Calculated properties

Compound, Symmetry, Case, Functional, Remark, Result
tetragonal HfCaLi2F8, "I-4, no. 82", "neutral Vac_F center (next to 1 Li), 24-atom cell", MS1, "doubtful: differences from other cells or methods may come from unequal k-meshes, smearings or other settings", maximum local spin moment 0.295 μ_B
HfRu2Si2, I4/mmm, "Ga substituting for Si, 1 in 10", DFT-HSE06, -, ΔE_sub 1.46 eV
tetragonal Al2CuCoRh2Ti2, "P-4m2, no. 115", "Ni_Co center, 1 in 4", DFT-r2SCAN, -, ΔE_sub 0.18 eV
orthorhombic Cd2MgO3, "Cmc2_1, no. 36", "(100) slab, 15.8 Å film", DFT-HSE06, -, average distance from each atom to its closest neighbor 2.031 Å; slab thickness between the outermost nuclei 13.77 Å; minimum distance between any two atoms 1.947 Å